Computed values

Compound & Symmetry & Case & Theory & Remark & Result \\
\hline
Ag₈Pt & I4/mmm & - & r2SCAN+D3(BJ)+SOC & - & DOS within ~0.4 eV of EF 0.256 states/eV per atom \\
Zr2Ti4CrN7 & I4/mmm & Mn substituting for Ti (site 1 of 2), 25% Mn & optB88-vdW & not the ground state & DOS within ~0.4 eV of EF 0.444 states/eV per atom; spin polarisation near the Fermi level 3.23 %; total spin magnetic moment of the cell 6.094 μB; maximum local spin moment 3.398 μB \\
Mg5Pd & P31m & Pt substituting for Pd, 1 in 12 & r2SCAN-L & - & DOS within ~0.4 eV of EF 0.382 states/eV per atom \\
Sb₅Ti₁₀Zn & C2 & neutral Va(Ti) center (15-fold site), supercell of 32 atoms & PBEsol & doubtful: the average over energy may be far from the value at the Fermi level itself, and can even change the other way & DOS within ~0.4 eV of EF 0.957 states/eV per atom \\